wurtzite-phase AlN(0001) layer between two chromium (001) contacts held at the same potential, 8 cation planes thick, bcc Cr strained to fit the film, abrupt single-domain model, at the interface that the polarization points away from by r2SCAN+rVV10 (remark: not checked against measurements) => areal density of N(film)–Cr(electrode) contacts 15.4 per nm², shortest distance from a film nitrogen atom to an electrode chromium atom 1.95 Å, interatomic distance averaged over N(film)···Cr(electrode) contacts 2.03 Å, areal density of Al(film)–Cr(electrode) contacts 24.0 per nm², shortest distance from a film aluminum atom to an electrode chromium atom 2.54 Å, interatomic distance averaged over Al(film)···Cr(electrode) contacts 2.93 Å
As_Ga defect near the Al2O3/In0.5Ga0.5As(001) interface with cation termination, 3.1 Å from interface 1 into the In0.5Ga0.5As, whose upper (001) face is cation-terminated and abuts Al2O3 by hybrid DFT (HSE06) (remark: one site in one model; shallow levels aren't counted; the defect moves or rebonds away from this site) => stable charge state at the VBM of In0.5Ga0.5As 2 e, favored charge state under n-type-limit conditions, E_F = E_C of In0.5Ga0.5As 0.00 e
gaseous Sn(CH2SiMe3)Cl3, name: trichloro(trimethylsilylmethyl)tin by binary-encounter-Bethe (BEB) theory on Hartree-Fock orbitals with an ωB97M-V threshold (remark: this method missed its lab check) => peak electron-impact TICS 25.9 Å²
bare (-111) surface of monoclinic HfO2, band of the antisymmetric deformation of CH3 bonded to Si (mixed with the umbrella of CH3 bonded to N; 4 modes per cell) at the reacting site after the step SiMe2(NMe2)2 → SiMe2(NMe2)* + NMe2*, lateral cell size 1.3 nm² by DFT (PBEsol) (remark: not checked against measurements; the product may have lower forms; rough, from few k-points) => infrared intensity per cell, sum of the two in-plane polarizations 13 km/mol
Sc- and F-doped o-Hf0.5Zr0.5O2 (Pca2₁), Sc on 3.12% of cation sites and F on 1.56% of anion sites, zero external stress, one Zr16Hf15ScO63F SQS supercell, one domain, index 1 for the long axis and 3 for the polar axis, pointing along P relative to fluorite by DFT (r2SCAN) (remark: not checked against measurements) => stress-form piezoelectric constant (e33) -1.31 C/m2, stress-form piezoelectric constant (e31) -1.84 C/m2, stress-form piezoelectric constant (e32) -1.63 C/m2, stress-form piezoelectric constant (e15) -0.31 C/m2, stress-form piezoelectric constant (e24) 0.65 C/m2
(100)-oriented Si slab with a 2×1 reconstruction and every dimer atom singly terminated by Cl, one impact of a neutral 50 eV Xe atom, θ_i = 0°, b = 1.91 Å from Si at −1.2 Å and 0.14 Å from Si at −2.5 Å relative to the top, T_slab = 0 K, at max force on the projectile by HSE06 on r2SCAN geometries (remark: not checked against measurements; one trajectory, not a mean) => E_pot relative to the resting slab plus the isolated projectile 15.99 eV
germanium (100) surface in the 2×1 reconstruction with one hydrogen atom bonded to each dimer atom, F atom (bonded to Ge of the surface; accepting an H bond from F) of reacted F2 (split into HF (with H from the slab, with no bond to the surface) and F (on Ge)), adsorbed at an areal density of 0.78/nm² by PBEsol ΔSCF on r2SCAN+rVV10 geometries (remark: not checked against measurements; other products may be lower) => F 1s binding energy shift relative to F bonded to F in gas-phase F2 -7.47 eV
tetragonal NbAs in I41md, free-standing (112) nanofilm (thickness 1.13 nm), 10 atomic layers thick, different top and bottom surfaces, ordered adsorption of F (3.2 atoms/nm²) on the Nb-terminated top only, conduction along [1-10] at 300 K by RPBE on rescaled r2SCAN geometries (remark: not checked against measurements; functionals differ widely on its moments) => G_ball/W 2.38 G₀/nm, G_ballistic/A 0.161 ×10¹⁵ S/m², area-normalized ballistic conductance relative to bulk 2.68, conductivity ratio σ/σ_bulk assuming equal, constant relaxation times 0.987, ratio of majority-spin to total ballistic conductance 61 %, ballistic conductance normalised by that of the bare film for the same transport direction 1.22
Mg on Ga's site with added H near the interface of amorphous HfO2 on amorphous InGaZnO4, 3.1 Å into the amorphous InGaZnO4 from interface 1 by DFT (r2SCAN) (remark: one site in one model; a metastable level in HSE06; the glass itself may hold the carrier; involves a charge at which the stack's own anions bond to each other; its depth differs with its charge; the same calculation in HSE06 missed its lab check) => ε(+2/+1) − E_VBM, a-InGaZnO4 1.47 eV
intermediate in the aqueous cleavage of the Si-Si bond of SiH(OSiH3)2-SiH3 (a cluster model of silicon's native oxide) by water (helped by H3PO4), 3 further explicit waters, etchant at 1 mol/L, associative path; at this point: adduct by B3LYP-D4/C-PCM => silicon–silicon separation along the bond to the leaving group 2.350 Å
cubic Mo in Im-3m, randomly distributed substitutional Cu on Mo sites, 3.0 for every 100 atomic sites of the perfect crystal by DFT (PBEsol) => r.m.s. atomic displacement √⟨u²⟩ relative to the lattice sites 0.03 Å, maximum principal strain of any cell against the equal-volume ideal crystal, uncertainty up to 2 percentage points 0.1 %
clean InN(000-1) 2x2, In adatom model, reaction GeH4(g) → GeH3* + H* (dissociative adsorption; GeH3 goes to the In adatom and H to the N rest atom) at an adatom and the nearest rest atom (bare In and bare N), 1.30 nm² slab cell by HSE06-D3(BJ)//r2SCAN+rVV10 (remark: not checked against measurements) => E_ads before reaction (negative = bound) -0.54 eV, product energy referenced to the separated reactants -3.56 eV
HfB2 in P6/mmm, Ir on Hf's site by DFT (r2SCAN) => Bader charge on Ir -0.45 e, magnetic moment on the Ir atom 0 μ_B, trace of the relaxation volume tensor 0.7 Å^3, shortest Ir-B interatomic distance 2.23 Å
amorphous In-Ga-Zn oxide (In:Ga:Zn = 1:4:1), O atom (bonded to 1 In, 1 Ga and 1 Zn; 3.26 Å from the defect) at an O vacancy holding one H (charge -1; as H on metal; the missing O was bonded to 1 In, 2 Ga and 1 Zn; nearest metals Zn at 2.1 Å, In at 2.2 Å, Ga at 2.2 Å, Ga at 2.8 Å and Zn at 3.1 Å) by DFT (r2SCAN) (remark: not checked against measurements; a learned potential made the glass; it may ionize in a larger cell; metals trap two of the electrons, and in HSE06 such forms are almost never as stable as charge +1; without the cell's charged background, about 0.2 eV higher per unit of positive charge; with the core hole its sign may differ) => O 1s binding energy shift in the initial-state approximation, relative to the O mean in the pristine film -0.40 eV, initial-state chemical shift of the O 1s XPS binding energy from the same atom's defect-free value 0.13 eV
cubic GaAl3P4 in P-43m, Ni_i, ordered structure, atoms exchanged with the bulk elements by hybrid DFT (HSE06) (remark: a lower state may be missing; a hybrid suits this metal reservoir poorly; not checked against measurements) => formation energy with the Fermi level at midgap 0.86 eV, favoured charge state with the Fermi energy at the middle of the band gap 0.00 e, ΔE_f(q = +1) with the Fermi energy at the VBM -0.24 eV, ΔE_f(q = 0) with the Fermi energy at the VBM 0.86 eV
SiH2I2(ads) → SiHI2(ads) + H(ads) on Ni-terminated δ-Ni2Si(100) (axes b < a < c), I-precovered at 5.7 nm⁻², simulation cell of 1.05 nm² in the surface plane by r2SCAN+rVV10//rev-vdW-DF2 (remark: not checked against measurements; an adsorbed state may be short-lived) => ΔE_rxn (species adsorbed separately) -0.47 eV